Computed values

* ZnCuAgSiS₄ (No. 82): PET-OMAD-S (machine-learned potential) polycrystalline shear modulus in the Voigt-Reuss-Hill approximation 27.90 GPa, Hill-averaged Young's modulus 75.01 GPa, C11 102.3 GPa, C12 67.16 GPa, C13 68.95 GPa, C33 107.5 GPa
* MgAgSbO₄ (No. 82): PBEsol polycrystalline shear modulus in the Voigt-Reuss-Hill approximation 9.68 GPa, Hill-averaged Young's modulus 27.38 GPa, C11 61.07 GPa, C12 47.48 GPa, C13 50.29 GPa
* TiZr₃Se₂Te₆ (No. 10), +1% isotropic strain within the (001) plane: HSE06+D3(BJ) electronic density of states near the Fermi level (within about 0.4 eV) 0.216 states/eV per atom, strain energy Es 1.478 meV/atom, average in-plane stress (tensile positive) 0.905 GPa
* MoSTe (No. 160), +2% isotropic strain within the (0001) plane: evGW0@r²SCAN (remark: doubtful: the step to a band edge, which was taken from another method's bands, may not hold here) calculated band gap 0.69 eV
* K2SiGeH6 (Pm): mBJ average electron effective mass 0.86 m0
* GaAl₃S₄Te₂ (No. 8): LDA cell volume per atom 24.1 Å3/atom
* Al₃InB₂P₆ (No. 156): r²SCAN lattice parameter a 3.683 Å, lattice parameter c 18.71 Å, mass density 3.047 g/cm^3, avg. NN distance rNN 2.208 Å
* Pd₃Mo (No. 194): PBEsol electronic density of states near the Fermi level (within about 0.4 eV) 0.970 states/eV per atom, polycrystalline shear modulus in the Voigt-Reuss-Hill approximation 93.85 GPa, Hill-averaged Young's modulus 248.9 GPa, C11 386.7 GPa, C12 186.6 GPa, C13 146.5 GPa
* Zn₃HgSTe₃ (No. 156), +2.4% (101̄0) biaxial strain, out-of-plane dimension fixed: PBEsol (remark: without LO-TO splitting) highest Γ-point phonon frequency 284 1/cm
* AlTe (I4/mcm): PBEsol formation energy per atom -0.15 eV atom⁻¹
* Hf₂SrBaO₆ (No. 146), shear strain of +1.5% between the [0001] and [112̄0] directions: PBEsol (remark: without LO-TO splitting) highest Γ-point phonon frequency 663 1/cm
* SnSTe (No. 12), +1.6% isotropic strain within the (100) plane: r²SCAN calculated band gap 0.00 eV
* TiBaLi₂O₄ (No. 121): r²SCAN (remark: without LO-TO splitting) highest Γ-point phonon frequency 726 1/cm
* V₃ZrC₂N₂ (No. 47): PBEsol cell volume per atom 9.5 Å3/atom
* AgPd₂W (No. 123): PBEsol minimum optical phonon frequency ω_min at the Γ point (imaginary modes negative) 93.86 1/cm
* CaB₂GeO₆ (No. 148): PBEsol polycrystalline shear modulus in the Voigt-Reuss-Hill approximation 71.04 GPa, Hill-averaged Young's modulus 181.8 GPa, C11 322.6 GPa, C12 96.30 GPa, C13 80.02 GPa